PtVS2 (R-3m)
functional: r²SCAN
permittivity at 633 nm (ε1): -1.4
permittivity at 633 nm (ε2): 16

MgPdZr (P-62m, no. 189)
functional: r²SCAN
permittivity at 633 nm (ε1): -12
permittivity at 633 nm (ε2): 20

CrIrMnV (F-43m, no. 216)
functional: r²SCAN
permittivity at 633 nm (ε1): 14
permittivity at 633 nm (ε2): 34

AgHfMgPd (F-43m, no. 216)
functional: r²SCAN
permittivity at 633 nm (ε1): -2.3
permittivity at 633 nm (ε2): 7.8

ordered Ba0.75Sr0.25Pd2 (R3m, no. 160)
functional: r²SCAN
permittivity at 633 nm (ε1): 4.3
permittivity at 633 nm (ε2): 24

Mg4MnNb3N8 (R-3m)
functional: r²SCAN
permittivity at 633 nm (ε1): 6.1
permittivity at 633 nm (ε2): 4.3

AsCdSbSn (I2_12_12_1, no. 24)
functional: r2SCAN+rVV10
permittivity at 633 nm (ε1): 9.8
permittivity at 633 nm (ε2): 11

B6Ta2TiV2 (Cmmm, no. 65)
functional: r²SCAN
permittivity at 633 nm (ε1): 0.42
permittivity at 633 nm (ε2): 20

LaIrGa6 (P4/mmm)
functional: r²SCAN
permittivity at 633 nm (ε1): -2.6
permittivity at 633 nm (ε2): 20

Mg4Sn5 (I4/mmm, no. 139)
functional: r²SCAN
permittivity at 633 nm (ε1): -27
permittivity at 633 nm (ε2): 24

Nb4Re (R-3m, no. 166)
functional: r²SCAN
permittivity at 633 nm (ε1): -4.0
permittivity at 633 nm (ε2): 25

C49-Si2Ti
functional: r²SCAN
permittivity at 633 nm (ε1): 9.1
permittivity at 633 nm (ε2): 25